DFT results

Calculations on the (10-11) face of hexagonal WB4 (space group P63/mmc, no. 194) (B termination above 2 B) with r²SCAN yield an azimuthally averaged tensile surface stress of 1.7 N/m. Calculations on the (1 1 0) face of monoclinic Sr3Ta2O8 (space group C2/c, no. 15) (SrO2 termination above O, from the bulk band edges) with r²SCAN yield an electron affinity (EA) of 0.4 eV. With r²SCAN, we obtain for the (4 0 -1) face of monoclinic MgB2O4 (space group C2/c, no. 15) (O termination above BO) a surface relaxation Δz of the outer O atoms (relative to the slab center, outward positive) of 0.17 Å. With r2SCAN+rVV10 with HSE06 band edges, we obtain for a Zr dopant on a Sc site in monoclinic Sc2GeTe4 (space group C2/m, no. 12) a (+1/0) defect level above the top of the valence band of 0.76 eV and a (+1/0) defect level below the bottom of the conduction band of 0.04 eV. With DD-RSH-CAM, we obtain for Ge on N's site in BeGeN2 (space group I-42d) (remark: further charges may be stable) a (+3/+2) defect level above the top of the valence band of 1.45 eV, a (+3/+2) defect level below the bottom of the conduction band of 3.68 eV, a (+2/+1) defect level above the top of the valence band of 1.47 eV, a (+2/+1) defect level below the bottom of the conduction band of 3.67 eV, a (+1/0) defect level above the top of the valence band of 2.25 eV and a (+1/0) defect level below the bottom of the conduction band of 2.88 eV. With r²SCAN, we obtain for the (10-10) face of hexagonal Cu3Sn (space group P63/mmc, no. 194) (Sn termination above Cu) a surface relaxation Δz of the outer Sn atoms (relative to the slab center, outward positive) of 0.08 Å. Calculations on the (1 0 1) face of tetragonal BaMg2F6 (space group P4/mmm, no. 123) (a half layer of F termination above F and MgF, from the bulk band edges) with r²SCAN yield an electron affinity (EA) of 0.5 eV. With HSE, we obtain for a S dopant on an O site complexed with an interstitial H atom in baddeleyite-type HfO2 (remark: a level of S_O–H_i may be missing) an E_bind for Fermi level in the middle of the gap (positive means attraction) of 0.37 eV, an E_bind for Fermi level at the conduction band minimum (positive means attraction) of 0.25 eV and an E_bind for neutral pair from neutral constituents (positive means attraction) of 0.46 eV.